1. gaseous Re(OH)4, name: tetrahydroxorhenium: ωB97M-V//ωB97X-D3(BJ) (remark: not checked against measurements; a ground state's spin is unsure) adiabatic electron affinity 1.70 eV, vertical photodetachment energy of the anion 2.19 eV
2. low-density amorphous InGaZnO4 (5.24 g/cm³), Ga atom (bonded to 4 O and 1 H; to 4 O without the defect; 1.79 Å from the defect) at interstitial H (charge -1; as H on metal; nearest metals Ga at 1.6 Å, Ga at 1.8 Å, Ga at 2.6 Å, Zn at 2.7 Å and Zn at 3.4 Å): HSE06 on r2SCAN geometries (remark: such values missed their lab check; a learned potential made the glass; usually not the lowest form at this charge) nuclear quadrupole coupling constant C_Q of ⁷¹Ga 11.9 MHz
3. Σ17(334) symmetric tilt grain boundary with rotation axis [1-10] in bcc molybdenum: r2SCAN site-to-nucleus distance of the largest interstitial site 2.09 Å
4. gaseous hydrogen selenide (H2Se), Se atom (bonded to 2 H), free molecule: PBEsol ΔSCF on r2SCAN+rVV10 geometries (remark: its lab check passed, but lacked some of these elements; its calibration, in a metal, may not carry over) Se 3d5/2 binding energy (referenced to the vacuum level, calibrated to one measured line) 62.21 eV
5. BN (F-43m), C on B's site, neutral, 1 unpaired electron, 1e20 defects/cm³: HSE06 (partly with r2SCAN force constants) + T-matrix and Boltzmann transport (remark: the same calculation in r2SCAN missed its lab check; leaves out scattering by the defect's spin or reorientation) mean phonon-defect scattering rate τ⁻¹ at 3 THz from the force-constant perturbation VK alone 0.038 ns⁻¹, mean phonon-defect scattering rate τ⁻¹ at 4 THz from the force-constant perturbation VK alone 0.13 ns⁻¹, mean phonon-defect scattering rate τ⁻¹ at 6 THz from the force-constant perturbation VK alone 0.71 ns⁻¹, mean phonon-defect scattering rate τ⁻¹ at 8 THz from the force-constant perturbation VK alone 2.7 ns⁻¹, mean phonon-defect scattering rate τ⁻¹ at 12 THz from the force-constant perturbation VK alone 25 ns⁻¹, mean phonon-defect scattering rate τ⁻¹ at 16 THz from the force-constant perturbation VK alone 63 ns⁻¹
6. am-Al2O3 with a surface F concentration of 7.2 at./nm², F atom (bonded to Al of the surface) of intact adsorbed NF3, coverage 0.90 × 10¹⁴ cm⁻²: HSE06 ΔSCF on r2SCAN+rVV10 geometries (remark: not checked against measurements; one small patch, and a learned potential made the glass; the surface is metastable, as it has a lower form; partly dissociated, with a bond stretched by over 18%; at best metastable, as a reacted form is lower; less sure, as electrons probably drifted into a level that the hole pulls down) F 1s binding energy minus that of F bonded to N in gaseous NF3 -2.01 eV
7. wet-etch step in which HF in water breaks the Al-Sb bond of the AlSb cluster model Al(OH)2(H2O)-SbH2, pathway with the entering group first bound to the metal, at 1 M etchant with 3 more explicit waters: r2SCAN-D4/SMD//B3LYP-D4 (remark: this method missed its lab check; includes the metal's uptake of water; the metal may hold too few waters) Gibbs free energy of association of the separated reactants into the reactant complex at 25 °C -21.5 kJ/mol, ΔG at 25 °C from the separated reactants to the first transition state (Al–F bond formation with hydrogen transfer) 16.6 kJ/mol, Gibbs free energy of the first intermediate (bond intact, new non-water ligand on the metal) relative to the separated reactants at 25 °C -49.9 kJ/mol, ΔG‡(TS2) with respect to the separated reactants for Al–Sb bond scission at 25 °C -24.6 kJ/mol, Gibbs energy of the second intermediate relative to the separated reactants (with the bond broken and a new group other than water on the metal, 25 °C) -42.9 kJ/mol, TS3 free energy referenced to the free reactants (H transfer, 25 °C) -44.0 kJ/mol
8. c-In2O3, N replacing O paired with C replacing O, charge +3, C1 symmetry, local vibrational mode: the 4th highest of 7: r2SCAN (remark: its lab check passed, but had no case like this) vibrational frequency in the harmonic approximation 805 cm⁻¹, localised-mode wavenumber in the harmonic approximation for ¹⁵N rather than ¹⁴N on the defect's N site 802 cm⁻¹, vibrational frequency in the harmonic approximation with the defect's C labelled as ¹³C rather than ¹²C 783 cm⁻¹